When ordered Mg$_{0.5}$Hg$_{0.5}$Te (Pmn2$_1$) is calculated with r2SCAN+rVV10 and r2SCAN (remark: signs depend on the cell's orientation), the piezoelectric charge constant (d$_{15}$) is -4.9 pC/N, the piezoelectric charge constant (d$_{24}$) is 7.3 pC/N, the piezoelectric charge constant (d$_{31}$) is -5.4 pC/N, the piezoelectric charge constant (d$_{32}$) is 1.5 pC/N and the piezoelectric charge constant (d$_{33}$) is 4.1 pC/N.
We ran r2SCAN meta-GGA on PbBi2Nb2O9 (Cmc21) (remark: signs depend on the cell's orientation) and found that its piezoelectric charge constant (d$_{15}$) is 46.3 pC/N, its piezoelectric charge constant (d$_{24}$) is 390 pC/N, its piezoelectric charge constant (d$_{31}$) is -8.7 pC/N, its piezoelectric charge constant (d$_{32}$) is 18.2 pC/N and its piezoelectric charge constant (d$_{33}$) is 42.6 pC/N.
When Lu15ScO24 (C2) is calculated with r2SCAN meta-GGA (remark: signs depend on the cell's orientation), the piezoelectric charge constant (d$_{34}$) is -0.4 pC/N and the piezoelectric charge constant (d$_{36}$) is 0.0 pC/N.
When AlCuTeSe (I2$_1$2$_1$2$_1$) is calculated with r2SCAN meta-GGA (remark: signs depend on the cell's orientation), the piezoelectric charge constant (d$_{14}$) is -0.1 pC/N, the piezoelectric charge constant (d$_{25}$) is 0.1 pC/N and the piezoelectric charge constant (d$_{36}$) is -0.6 pC/N.